orthorhombic lithium perchlorate (Pnma) by G0W0 with the Bethe-Salpeter equation (from r²SCAN) → theoretical optical band gap (G0W0-BSE) 8.09 eV, lowest direct exciton energy (G0W0+BSE) 8.13 eV, theoretical electron–hole binding energy counted in the optical gap E_opt 2.41 eV
tetragonal perovskite strontium zirconate by G0W0 with the Bethe-Salpeter equation (from r²SCAN) → theoretical optical band gap (G0W0-BSE) 5.18 eV, lowest direct exciton energy (G0W0+BSE) 5.26 eV, theoretical electron–hole binding energy counted in the optical gap E_opt 0.63 eV
cubic Ba2LiNaH6 (Fm-3m) by G0W0 with the Bethe-Salpeter equation (from r²SCAN) → theoretical optical band gap (G0W0-BSE) 3.95 eV, lowest direct exciton energy (G0W0+BSE) 3.95 eV, theoretical electron–hole binding energy counted in the optical gap E_opt 0.22 eV
rhombohedral Sr2PCl (R-3m) by G0W0 with the Bethe-Salpeter equation (from r²SCAN) → theoretical optical band gap (G0W0-BSE) 2.55 eV, lowest direct exciton energy (G0W0+BSE) 2.55 eV, theoretical electron–hole binding energy counted in the optical gap E_opt 0.30 eV